| compound | symmetry | case | method | calculated largest E_g near the Fermi energy [eV] | calculated energy gap between occupied and unoccupied states [eV] | experiment |
|---|---|---|---|---|---|---|
| NaLiNb2O6 | R3 | Mg-for-Li substitution (Mg_Li), 1 in 4 | LAK | 3.546 | 0.000 | - |
| chalcopyrite CuGaS2 | - | - | DFT-PBEsol | 0.804 | 0.804 | band gap 2.5 eV (chalcopyrite) |
| ScAlGa2N4 | R3m | neutral antisite Al on the Ga sublattice (Al_Ga) (site 1 of 2), under +0.8% of biaxial strain in the (0001) plane, 32-atom cell | SCAN | 1.673 | 1.673 | - |
| Ge3Si3N8 | Cc | - | BLYP | 3.308 | 3.308 | - |